First-principles data

When the (11-3) surface of CaLa2TiO6 in P21/c is calculated with r²SCAN, the ionization potential is 5.7 eV.

We ran r²SCAN on Fe3Ni4H in I4mm and found that its calculated band gap is 0.0 eV.

When AgGaTeSe in I2_12_12_1, no. 24 is calculated with AMSET without the carriers' screening of phonons (r²SCAN's bands fitted to HSE06's, with spin-orbit coupling), the mobility of holes at 600 K by AMSET is 29 cm²/(V s), the peak power factor with holes at 600 K by AMSET is 12.0 μW/(cm K²), the Seebeck coefficient with 10¹⁹ holes per cm³ at 600 K by AMSET is 367 μV/K, the peak figure of merit with holes at 600 K for an assumed lattice is 0.50, the mobility of holes at 600 K by AMSET along the second-best axis is 30 cm²/(V s) and the rate at which polar phonons scatter holes in the pure crystal at 600 K is 86.2 per ps.

We ran Boltzmann equation in r²SCAN, with Y's mass set to 45 on the lanthanum yttrium oxide La3YO6 in Ia-3, no. 206 (temperature: 300, grain: 20, mass of: Y, mass: 45.0) and found that its share of the lattice thermal conductivity that is tunnelling between modes at 300 K by the Boltzmann equation in r2SCAN, with one element's mass changed is 8.15 %, its share of the heat-carrying phonons' scattering that is by four-phonon collisions at 300 K by the Boltzmann equation in r2SCAN, with one element's mass changed is 2.4 %, its free path beyond which half of the heat is carried at 300 K by the Boltzmann equation in r2SCAN, with one element's mass changed is 81.8 nm, its lattice thermal conductivity along a at 300 K by the Boltzmann equation in r2SCAN, with one element's mass changed is 6.19 W/(m K), its lattice thermal conductivity along b at 300 K by the Boltzmann equation in r2SCAN, with one element's mass changed is 6.19 W/(m K) and its lattice thermal conductivity along c at 300 K by the Boltzmann equation in r2SCAN, with one element's mass changed is 6.19 W/(m K).